Simulation summary

Compound & Space group & Case & Method & Remark & Result \\
\hline
bixbyite In2O3 & Ia-3 & N on O's site next to N on O's site, charge +2, spin 1, about C2 symmetry, nucleus: In with 6 O at 2.12 to 2.23 Å, 4.83 Å from the atom with the most spin, mean of 2 alike & r²SCAN on HSE06 geometries & the sign means little, as η is near 1 & ¹¹⁵In nuclear quadrupole coupling constant -100 MHz \\
ZnGaInO4 & P2/m & W–vacancy defect pair (W_In–V_In), Ga and Zn ordered in rows, charge +1, spin 1/2, on the In site with 6 O at a mean 2.19 Å and the In site with 6 O at a mean 2.19 Å, about C1 symmetry, nucleus: In with 6 O at 2.07 to 2.47 Å, 4.05 Å from the atom with the most spin & PBEsol on HSE06 geometries & - & ¹¹⁵In nuclear quadrupole coupling constant -229 MHz; Voronoi atomic spin population ρ 0.000 electrons \\